Computed values

Task: estimate the PET-OMat-S (machine-learned potential) result for GaAl5P5As (Cm).
Answer: mean atomic volume 21.3 Å³/atom

Task: estimate the PET-MAD-S 1.6 (machine-learned potential) result for CHf$_2$In MAX phase (at 4 GPa).
Answer: mean atomic volume 16.9 Å³/atom